Calculated properties

r2SCAN gives Ru (elemental ruthenium) (Fm-3m) (isotropic in-plane tensile strain, (111) orientation, out-of-plane lattice spacing optimized) (remark: run without spin, though a magnetic state lies lower at the highest stress; past the first instability in r2SCAN) a separation r(Ru–Ru) of the neighboring atoms pulled apart most when biaxially strained by 4% of 2.783 Å, a separation r(Ru–Ru) of the neighboring atoms pulled apart most when biaxially strained by 6% of 2.837 Å, a separation r(Ru–Ru) of the neighboring atoms pulled apart most when biaxially strained by 8% of 2.890 Å, a separation r(Ru–Ru) of the neighboring atoms pulled apart most when biaxially strained by 10% of 2.944 Å, a separation r(Ru–Ru) of the neighboring atoms pulled apart most when biaxially strained by 12% of 2.997 Å and a separation r(Ru–Ru) of the neighboring atoms pulled apart most when biaxially strained by 14% of 3.051 Å.